ordered Sr0.2Ca0.8 [I4/m] by DFT (PBE) (remark: doubtful: the average over energy may be far from the value at the Fermi level itself, and can even change the other way) => DOS within ~0.4 eV of EF 1.204 states/eV per atom
Cl4 Fe1 Li2 [Cmmm] by DFT (r2SCAN) (remark: doubtful) => DOS within ~0.4 eV of EF 0.112 states/eV per atom, spin polarisation of the electronic states near the Fermi level -100 %
Zr3TaC4 [Pm-3m] by DFT (PBE) => DOS within ~0.4 eV of EF 0.233 states/eV per atom
NbWS2Se2 [P-6m2], neutral Se vacancy, 24-atom cell by r2SCAN+D3(BJ) (remark: doubtful: the cells may differ in a second way, such as a distortion that only some of them made, so their differences needn't come from the stated change) => DOS within ~0.4 eV of EF 0.398 states/eV per atom
Mo5 P7 Ta1 W1 [P3m1], neutral missing Mo atom (site 3 of 5), 42-atom supercell by DFT (PBE) => DOS within ~0.4 eV of EF 0.414 states/eV per atom
Co4 Ni8 Pd1 Pt1 [P2/m] by DFT (r2SCAN) => DOS within ~0.4 eV of EF 1.115 states/eV per atom, spin polarisation of the electronic states near the Fermi level -72.60 %, maximum atom-resolved spin moment 2.004 μ_B
TiSi2TaC4 [P3m1] by DFT (PBE) => DOS within ~0.4 eV of EF 0.229 states/eV per atom
In3 Ta5 [Im-3m] by DFT (PBE) => DOS within ~0.4 eV of EF 0.974 states/eV per atom
Ta3Sb [Pm-3n], Pb substituting for Sb, 1 in 8 by DFT (PBEsol) => DOS within ~0.4 eV of EF 0.517 states/eV per atom
Pd1 Pt1 Si2 [P2_1/m], Ge dopant on a Si site (site 1 of 2), doped with 6.25% germanium, biaxially strained by -3% in the ordered crystal's own (010) plane by DFT (PBE) => DOS within ~0.4 eV of EF 0.231 states/eV per atom
Ir1 Pt3 Si4 [Pm], Ga dopant on a Si site (site 1 of 4), dopant: Ga, 25% by DFT (PBEsol) => DOS within ~0.4 eV of EF 0.183 states/eV per atom
Si2CGe [P-4m2], As substituting for Ge, 1 in 8 by DFT-LDA => DOS within ~0.4 eV of EF 0.128 states/eV per atom
Ir1 Ni3 Si4 [Pm], Ga dopant on a Si site (site 4 of 4), site fraction 1/16 by DFT (PBEsol) => DOS within ~0.4 eV of EF 0.287 states/eV per atom
CSi7 [Amm2], neutral Si-on-C antisite, 32-atom cell by DFT (PBE) => DOS within ~0.4 eV of EF 0.074 states/eV per atom
Hf2 N5 Ti2 Zr1 [R3m], Ta dopant on a Zr site, site fraction 1/4 by DFT (r2SCAN) => DOS within ~0.4 eV of EF 0.327 states/eV per atom
ordered Hf0.5Zr0.5N [P4/mmm] by DFT (r2SCAN) => DOS within ~0.4 eV of EF 0.307 states/eV per atom, HfN–ZrN mixing energy (Fm-3m endmembers as reference) 1.645 meV per atom
Mo1 N2 Ta1 [Pmm2] by DFT (PBE) => DOS within ~0.4 eV of EF 0.399 states/eV per atom
CoNiCuAl3 [C2], Pt substituting for Ni, 1 in 4 by BLYP => DOS within ~0.4 eV of EF 0.408 states/eV per atom
A15 Nb3In by DFT-LDA => DOS within ~0.4 eV of EF 1.295 states/eV per atom
Be2Ge2As3P [Pm] by DFT (PBE) => DOS within ~0.4 eV of EF 0.058 states/eV per atom, BeGeAs2–BeGeP2 mixing energy (R3m endmembers as reference) 0.350 meV per atom
NaLiGa8 [C2/m] by DFT (PBE) => DOS within ~0.4 eV of EF 0.218 states/eV per atom
Al2 Co1 Ru1 [Fm-3m] by revPBE (remark: doubtful) => DOS within ~0.4 eV of EF 0.530 states/eV per atom
Mo1 N1 [P6_3/mmc], O dopant on a N site, dopant: O, 25% by DFT (PBEsol) => DOS within ~0.4 eV of EF 0.567 states/eV per atom
Mo1 Se4 Ta1 [P-6m2], neutral antisite Se on the Mo sublattice, 24-atom supercell by DFT (r2SCAN) => DOS within ~0.4 eV of EF 0.484 states/eV per atom